rev-vdW-DF2 run on GaSCl (space group Amm2, No. 38), -0.75% biaxial strain parallel to (001) finished: theoretical minimum direct band gap = 2.555 eV